crystal  system  theory  remark  thermodynamic threshold energy at 0 K [eV]
gas-phase dissociative electron attachment e⁻ + SnEtCl3 → SnCl3⁻ + C2H5  -  ωB97M-V//ωB97X-D3(BJ)  not checked against measurements  -1.32
dipolar dissociation (DD) channel e⁻ + CF₃CH₂I → H⁻ + [CF₃CHI]⁺ + e⁻ (gas phase)  parent molecule: 1,1,1-trifluoro-2-iodoethane  CCSD(T)//ωB97X-D3(BJ)  not checked against measurements  12.32
gas-phase electron-impact dissociative ionization CHClI₂ + e⁻ → Cl⁺ + CHI₂ + 2e⁻  -  PBE0-D3(BJ)//ωB97X-D3(BJ)  -  16.03
gas-phase dissociative ionization e⁻ + SH(OEt) → SH⁺ + OEt + 2 e⁻  -  r2SCAN-D4//ωB97X-D3(BJ)  not checked against measurements; a structure keeps a stray imaginary mode  12.67
gas-phase dissociative ionization e⁻ + ZnMe(NiPr2) → ZnMe + NiPr2⁺ (rearranged) + 2 e⁻  -  B2GP-PLYP-D3(BJ)//ωB97X-D3(BJ)  not checked against measurements  8.20
the gas-phase dissociative electron attachment e⁻ + BH(NHMe)2 → B(NHMe)2⁻ + H  -  ωB97M-V//ωB97X-D3(BJ)  not checked against measurements  4.48
gas-phase dissociative electron attachment e⁻ + AlCl(NMe3) → AlCl⁻ + NMe3  -  ωB97M-V//ωB97X-D3(BJ)  not checked against measurements  0.58
gas-phase ion-pair formation e⁻ + GeH(vinyl) → GeH⁺ + C2H3⁻ + e⁻  -  B2GP-PLYP-D3(BJ)//ωB97X-D3(BJ)  not checked against measurements  10.33
gas-phase dissociative electron attachment e⁻ + Mo(NtBu)Br → MoBr + NtBu⁻  -  PBE0-D3(BJ)//ωB97X-D3(BJ)  not checked against measurements  4.24
RuBr₂⁻ formation through loss of neutral CO in DEA to gaseous RuBr₂(CO)  -  ωB97M-V//ωB97X-D3(BJ)  not checked against measurements  -1.68
dissociative electron attachment to gas-phase BeCl₂ yielding Cl⁻ and BeCl  -  ωB97M-V//ωB97X-D3(BJ)  not checked against measurements  2.08
the gas-phase dissociative electron attachment e⁻ + SiH3Ph → SiH2Ph⁻ + H  -  r2SCAN-D4//ωB97X-D3(BJ)  not checked against measurements  2.23